{"compound": "barium tritelluride(201) surface", "space_group": "No. 113", "method": "r2SCAN", "remark": "perhaps lowered by a distortion", "surface energy [J/m2]": 0.33}
{"compound": "InCu4Mg(111) surface", "space_group": "No. 216", "method": "r2SCAN", "surface energy [J/m2]": 1.37}
{"compound": "Cu2SrGe2(103) surface", "space_group": "No. 139", "method": "r2SCAN", "surface energy [J/m2]": 0.86}
{"compound": "SnTi3Sc4O14(10-11) surface", "space_group": "No. 166", "method": "r2SCAN", "remark": "perhaps lowered by a distortion", "surface energy [J/m2]": 1.29}
{"compound": "BiPd6Ca(112) surface", "space_group": "No. 123", "method": "r2SCAN", "surface energy [J/m2]": 1.08}
{"compound": "Nb5Si4(110) surface", "space_group": "No. 92", "method": "r2SCAN", "surface energy [J/m2]": 1.74}
{"compound": "GaLaBaO4(103) surface", "space_group": "No. 19", "method": "r2SCAN", "surface energy [J/m2]": 1.06}
{"compound": "RuScSi(11-21) surface", "space_group": "No. 189", "method": "r2SCAN", "surface energy [J/m2]": 2.06}
{"compound": "SnZrSe4(001) surface", "space_group": "No. 44", "method": "r2SCAN+rVV10", "surface energy [J/m2]": 0.17}
{"compound": "Nb15YB16(001) surface", "space_group": "No. 35", "method": "r2SCAN", "surface energy [J/m2]": 2.72}
{"compound": "Rh7CrBa8F40(1-10) surface", "space_group": "No. 2", "method": "r2SCAN", "remark": "may be polar", "surface energy [J/m2]": 0.61}
{"compound": "MoWNb(115) surface", "space_group": "No. 42", "method": "r2SCAN", "surface energy [J/m2]": 3.17}
{"compound": "Ni7Ta3(010) surface", "space_group": "No. 2", "system": "nonmagnetic calculation", "method": "r2SCAN", "surface energy [J/m2]": 2.84}
{"compound": "Bi16ZrO19(SO3)7", "space_group": "P1", "system": "(100) surface", "method": "r2SCAN", "surface energy [J/m2]": 0.36}
{"compound": "Ga8Ag3Ca3(130) surface", "space_group": "No. 71", "method": "r2SCAN", "surface energy [J/m2]": 1.00}
{"compound": "BeRu3V2(001) surface", "space_group": "No. 123", "method": "r2SCAN", "surface energy [J/m2]": 2.68}
{"compound": "In2MgNd3(01-13) surface", "space_group": "No. 164", "method": "r2SCAN", "surface energy [J/m2]": 1.01}
{"compound": "TaSn2", "space_group": "Fddd", "system": "(001) surface", "method": "r2SCAN", "surface energy [J/m2]": 1.13}
{"compound": "NiTbGe2(110) surface", "space_group": "No. 63", "system": "nonmagnetic calculation", "method": "r2SCAN", "surface energy [J/m2]": 1.21}
{"compound": "Al2Sc(131) surface", "space_group": "No. 65", "method": "r2SCAN", "surface energy [J/m2]": 1.37}
{"compound": "Ga6Mn2Sc3(001) surface", "space_group": "No. 62", "method": "r2SCAN", "surface energy [J/m2]": 1.35}
{"compound": "Zr3HfO(11-26) surface", "space_group": "No. 148", "method": "r2SCAN", "surface energy [J/m2]": 1.94}
{"compound": "V3Mn2O8(11-20) surface", "space_group": "No. 186", "method": "r2SCAN", "surface energy [J/m2]": 1.10}
{"compound": "NiNb4Si(221) surface", "space_group": "No. 124", "system": "nonmagnetic calculation", "method": "r2SCAN", "surface energy [J/m2]": 2.67}